Simulation summary

Task: estimate the scalar-relativistic ωB97M-V result for a neutral Kr atom interacting with a neutral Cd atom in vacuum (lowest electronic state found, head-on collision, by centre-of-mass energy) (remark: not checked against measurements).
Answer: distance of closest approach at 1 eV 2.556 Å, distance of closest approach at 3 eV 2.179 Å, distance of closest approach at 10 eV 1.798 Å, distance of closest approach at 30 eV 1.483 Å, distance of closest approach at 100 eV 1.167 Å and distance of closest approach at 300 eV 0.918 Å

Q: What does scalar-relativistic LDA give for a neutral Be atom interacting with a neutral Au atom in vacuum (lowest electronic state found, head-on collision, by centre-of-mass energy) (remark: not checked against measurements)?
A: The distance of closest approach at 1000 eV is 0.3964 Å and the distance of closest approach at 3000 eV is 0.2539 Å.

Q: What does scalar-relativistic Hartree-Fock give for a neutral He atom interacting with a neutral Br atom in vacuum (lowest electronic state found, head-on collision, by centre-of-mass energy) (remark: not checked against measurements)?
A: The distance of closest approach at 1 eV is 1.892 Å, the distance of closest approach at 3 eV is 1.550 Å, the distance of closest approach at 10 eV is 1.172 Å, the distance of closest approach at 30 eV is 0.863 Å, the distance of closest approach at 100 eV is 0.610 Å and the distance of closest approach at 300 eV is 0.4064 Å.

Q: What does scalar-relativistic CCSD(T) give for a neutral Y atom interacting with a neutral Pt atom in vacuum (lowest electronic state found, head-on collision, by centre-of-mass energy) (remark: not checked against measurements)?
A: The distance of closest approach at 300 eV is 0.954 Å.